First-principles data

* hexagonal V2WB6 (space group P6/mmm), (10-10) surface plane, film 9.0 angstroms in thickness: PBEsol work function 5.3 eV
* TiV6Mo5 (space group Cmmm), (010) surface, 6.5 Å film: HSE06 (remark: doubtful: it includes the strain energy of another functional's geometry) surface energy σ 3.0 J m-2